compound  symmetry  system  theory  remark  result
Cu4HfSc5  P4/mmm, no. 123  Ta substitutional on Hf (Ta_Hf), substituted fraction x = 1/4  rev-vdW-DF2  -  density of states within about 0.4 eV of the Fermi energy 0.948 states/eV per atom
TiBi2  I4/mcm  (101) surface, 4.5 Å film  optB86b-vdW  -  density of states within about 0.2 eV of the Fermi energy 0.790 states/eV per atom
SnTiZr2Te8  P2/m, no. 10  I substitutional on Te (I_Te) (next to 1 Sn, 1 Ti and 1 Zr), substituted fraction x = 1/16  r2SCAN+D3(BJ)  -  density of states within about 0.4 eV of the Fermi energy 0.352 states/eV per atom
MnAlSi  Pnma  (010) surface, 9.1 Å film  PET-OMat-S (machine-learned potential)  -  specific surface energy 2.29 J/m2
(110) Ga2ScLa surface  Fm-3m, no. 225  d_slab = 10.0 Å  DFT-HSE06  -  work function 3.31 eV
(110) GaAgSc2 surface  P4/mmm, no. 123  d_slab = 7.0 Å  DFT-PBEsol  -  specific surface energy 1.34 J/m2
Zr5Mo  P4/mmm  (101) surface, 6.4 Å film  DFT-HSE06  -  density of states within about 0.2 eV of the Fermi energy 0.805 states/eV per atom
(100) Sn2MgSb2 surface  Cmc21, no. 36  d_slab = 4.7 Å  DFT (LDA)  -  E_vac − E_CBM 4.06 eV
Ba2Zn2AsSbF2  P4mm  -  BEEF-vdW  -  calculated electronic gap between occupied and empty levels 0.000 eV
Cs2LiCrI6  P-3m1  Se substituting for I, 1 in 18  DFT-r2SCAN  doubtful  cell spin magnetic moment 8 Bohr magnetons; maximum spin magnetic moment on a single atom 3.192 Bohr magnetons
AmI2 (americium(II) iodide)  P21/c, no. 14  -  DFT-PBEsol  -  maximum spin magnetic moment on a single atom 6.628 Bohr magnetons
(10-10) CrV2B6 surface  P6/mmm, no. 191  d_slab = 8.9 Å  PBEsol+DMFT  -  largest long-lived d-shell local moment in the paramagnetic state 0.543 Bohr magnetons; instantaneous d-shell moment (maximum over sites) 1.958 Bohr magnetons; quasiparticle mass renormalization 1.355